* Fr3ZnF6 in Fm-3m: r²SCAN plasma energy ħω_p 1.52 eV, √⟨v_F²⟩ 2.34 ×10⁵ m/s, ρ_0λ product 50.7 ×10⁻¹⁶ Ω m², spin polarisation of the current -100 %
* Ba8PtIn2 in C2/m: r²SCAN plasma energy ħω_p 1.45 eV, √⟨v_F²⟩ 2.31 ×10⁵ m/s, ρ_0λ product 60.2 ×10⁻¹⁶ Ω m², ω_p,min 1.05 eV, maximum Drude plasma frequency 1.74 eV, resistivity × MFP along the best axis 43.2 ×10⁻¹⁶ Ω m²
* Ti3PdN in I4/mcm: r²SCAN plasma energy ħω_p 2.48 eV, √⟨v_F²⟩ 2.58 ×10⁵ m/s, ρ_0λ product 23.0 ×10⁻¹⁶ Ω m², ω_p,min 1.95 eV, maximum Drude plasma frequency 3.29 eV, resistivity × MFP along the best axis 15.9 ×10⁻¹⁶ Ω m²
* LaIrAuAl₅ in Imm2: r²SCAN plasma energy ħω_p 4.65 eV, √⟨v_F²⟩ 7.36 ×10⁵ m/s, ρ_0λ product 17.5 ×10⁻¹⁶ Ω m², ω_p,min 4.19 eV, maximum Drude plasma frequency 4.87 eV, resistivity × MFP along the best axis 15.1 ×10⁻¹⁶ Ω m²
* CaHfZn₁₇ in R3m: r²SCAN plasma energy ħω_p 3.90 eV, √⟨v_F²⟩ 6.34 ×10⁵ m/s, ρ_0λ product 21.6 ×10⁻¹⁶ Ω m², ω_p,min 3.88 eV, maximum Drude plasma frequency 3.93 eV, resistivity × MFP along the best axis 21.6 ×10⁻¹⁶ Ω m²
* Ni₃Pt₂ in I4/mmm: r²SCAN plasma energy ħω_p 6.54 eV, √⟨v_F²⟩ 4.43 ×10⁵ m/s, ρ_0λ product 6.57 ×10⁻¹⁶ Ω m², ω_p,min 5.74 eV, maximum Drude plasma frequency 6.91 eV, resistivity × MFP along the best axis 5.90 ×10⁻¹⁶ Ω m²
* La₂YSnN in P4/mmm: r²SCAN+rVV10 plasma energy ħω_p 4.06 eV, √⟨v_F²⟩ 4.85 ×10⁵ m/s, ρ_0λ product 14.6 ×10⁻¹⁶ Ω m², ω_p,min 4.00 eV, maximum Drude plasma frequency 4.19 eV, resistivity × MFP along the best axis 13.6 ×10⁻¹⁶ Ω m²
* SrCu2BS4 in I-42m: r²SCAN plasma energy ħω_p 2.17 eV, √⟨v_F²⟩ 2.67 ×10⁵ m/s, ρ_0λ product 30.0 ×10⁻¹⁶ Ω m², ω_p,min 2.09 eV, maximum Drude plasma frequency 2.20 eV, resistivity × MFP along the best axis 29.1 ×10⁻¹⁶ Ω m²